Simulation summary

When polar orthorhombic (Pca21) HfO2 with La on 6.25% of the cation sites and compensating vacancies on 1.56% of the O sites, with the dopants filling adjacent cation planes in turn, normal to the polar phase's b axis (stress-free, Hf30La2O63 cell, uniform polarization reversal with the polar and spacer layers swapping roles) is calculated with DFT-r2SCAN (remark: the same calculation in r2SCAN+rVV10 missed its lab check; another path to the same state is lower; real films switch at far lower fields), the intrinsic coercive field from the path's steepest slope (forward) is 18.8 MV/cm and the intrinsic coercive field from the path's steepest slope (backward) is 11.6 MV/cm.
When polar orthorhombic (Pca21) Hf0.75Zr0.25O2 with Si on 6.25% of the cation sites (stress-free, one quasi-random Hf23Zr7Si2O64 cell, uniform polarization reversal with oxygen crossing the cation planes, through Pbcm) is calculated with DFT-PBEsol (remark: the same calculation in r2SCAN+rVV10 missed its lab check; real films switch at far lower fields), the intrinsic coercive field from the path's steepest slope (forward) is 20.4 MV/cm and the intrinsic coercive field from the path's steepest slope (backward) is 20.4 MV/cm.
When cation-codoped polar orthorhombic HfO2 containing Ba (6.25% of cation sites) and Nb (12.5% of cation sites) (zero external stress, single Hf26Nb4Ba2O64 SQS cell, concerted ferroelectric switching via tetragonal geometry) is calculated with DFT-PBEsol (remark: the same calculation in r2SCAN+rVV10 missed its lab check; real films switch at far lower fields), the intrinsic coercive field from the path's steepest slope (forward) is 12.2 MV/cm and the intrinsic coercive field from the path's steepest slope (backward) is 13.1 MV/cm.
When (Be, Ti)-codoped w-GaN with Be on 4.17% and Ti on 4.17% of cation sites (zero pressure, single Ga44Be2Ti2N48 SQS realization, uniform (no nucleation or domain walls) switching through the layered hexagonal structure) is calculated with DFT-PBEsol (remark: the same calculation in r2SCAN+rVV10 missed its lab check; real films switch at far lower fields), the intrinsic coercive field from the path's steepest slope (forward) is 34.5 MV/cm and the intrinsic coercive field from the path's steepest slope (backward) is 33.7 MV/cm.